First-principles data

## indium gallium aluminum nitride In4GaAl3N8 (Cm), neutral vacant aluminum site (site 2 of 3), 32-atom supercell
r²SCAN results
remark: doubtful: the cell, or its vacuum, may be too small for this result
calculated largest energy gap near the Fermi level: 0.709 eV
calculated E_LUMO − E_HOMO: 0.709 eV

## Si4SeS (P-1)
LDA results
volume: 21.1 A^3/atom

## potassium vanadium oxide K3VO8 (I-42m), tungsten at the vanadium position, 1 out of 4
PBEsol+U results
net spin magnetization integrated over the cell: 0.999 Bohr magnetons
maximum spin magnetic moment on a single atom: 0.980 Bohr magnetons

## cobalt aluminide (CoAl) (P213), (001) face, d_slab = 9.1 Å
r²SCAN results
remark: doubtful
workfunction: 4.44 eV

## Rh5Ni4 (I4/mmm), (101) surface, 9.9 Å film
r²SCAN results
total magnetic moment per atom: 0.92 μ_B/atom

## cubic LaAlO3 (Pm-3m)
AM05 results
electron band mass: 0.53 m_e

## palladium silicide (Pd2Si) (P31m), copper at the palladium position (4-fold site), 1 out of 18
HSE06 results
energy of substitution: 1.09 eV

## indium selenide In3Se4 (R-3m)
HSE06+D3(BJ) results
near-Fermi-level density of states (DOS, window half-width ≈ 0.2 eV): 0.141 states/eV per atom

## NaSr2Pb2B3N6 (Fmmm)
HSE06 results
volume: 15.4 A^3/atom

## Ga4PAs2Sb (Pm), neutral Sb vacancy, 32-atom cell, from the pure elements
r2SCAN+rVV10 results
remark: doubtful: it includes the strain energy of another functional's geometry
defect formation energy: 2.46 eV

## TaRhAl2 intermetallic (P4/mmm), (110) face, d_slab = 4.1 Å
PBEsol results
workfunction: 4.37 eV

## tungsten boride W3B2 (P4/mbm), gallium at the boron position, 1 out of 12
r²SCAN results
energy of substitution: 2.45 eV

## TiRuPtAl (P4mm), Mn substituting for Ti, 1 in 8
HSE06 results
near-Fermi-level density of states (DOS, window half-width ≈ 0.4 eV): 0.222 states/eV per atom
near-E_F spin polarization: 5.88 %
net spin magnetization integrated over the cell: 5.142 Bohr magnetons
maximum spin magnetic moment on a single atom: 4.312 Bohr magnetons

## InAuNiSn intermetallic (P3m1), neutral vacant tin site (site 2 of 3), 36-atom supercell
r²SCAN results
avg. 1NN radial relaxation around the defect (+ outward, − inward): 0.070 Å
maximum atomic displacement in the host lattice: 0.145 Å

## MgScTi4Ni6 intermetallic (I4/mmm)
optB88-vdW results
calculated E_gap: 0.00 eV

## Ag5Cu2 intermetallic (R-3m)
r²SCAN results
near-Fermi-level density of states (DOS, window half-width ≈ 0.2 eV): 0.265 states/eV per atom

## silver chloride (AgCl) (P42/mnm), (110) face, d_slab = 12.5 Å
OFR2 results
remark: doubtful: it includes the strain energy of another functional's geometry
E_surf: 0.15 J/m2

## hafnium germanide Hf2Ge (P-62m), titanium at the hafnium position (11-fold site), 1 out of 18
HSE06 results
near-Fermi-level density of states (DOS, window half-width ≈ 0.4 eV): 0.356 states/eV per atom

## Ti3TlC (Pm-3m)
LDA results
volume: 14.5 A^3/atom

## manganese beryllium selenide MnBe3Se4 (P-43m)
r²SCAN results
remark: not the ground state
incompressibility: 73 GPa

## HfSn4S3Se7 (P3m1), neutral antisite sulfur on the selenium sublattice (site 3 of 7), 45-atom supercell
optB88-vdW results
calculated E_LUMO − E_HOMO: 0.145 eV

## niobium molybdenum rhenium sulfide NbMo2ReS8 (Pmm2), iodine at the sulfur position (next to 1 Mo and 2 Nb), 1 out of 16
r2SCAN+D3(BJ) results
a-axis length: 3.248 Å
b lattice parameter: 12.39 Å
cell length c: 5.573 Å
⟨d⟩ from the doped site to its 3 NNs: 2.770 Å
ΔV/V (per-atom volumes): 4.452 %

## TaIr intermetallic (I41/amd), (110) face, d_slab = 9.6 Å
r²SCAN results
E_surf: 2.89 J/m2

## orthorhombic magnesium germanium nitride
PBEsol results
volume: 11.8 A^3/atom